Simulation summary

crystal; symmetry; theory; remark; mixing energy relative to ScZr2Al3 and ScHf2Al3 in the Imma structure [meV/atom]
Al3ZrHfSc; Imm2, #44; HSE06 hybrid DFT; doubtful: it includes the strain energy of another functional's geometry; -1.528